DFT results

Q: What does DFT-r2SCAN give for an O atom (bonded to 2 In and 1 Ga; 3.40 Å from the defect) at an O vacancy (charge 0; the missing O was bonded to 2 In and 1 Zn; nearest metals Zn at 1.6 Å, In at 1.9 Å, In at 2.5 Å, Ga at 3.0 Å and Ga at 3.5 Å) in amorphous InGaZnO4 of low density (4.75 g/cm³) (remark: not checked against measurements; a learned potential made the glass; with the core hole its sign may differ)?
A: The initial-state O 1s binding-energy shift (relative to its element's mean in the defect-free film) is -0.14 eV and the initial-state O 1s binding-energy shift (relative to the same atom without the defect) is 0.20 eV.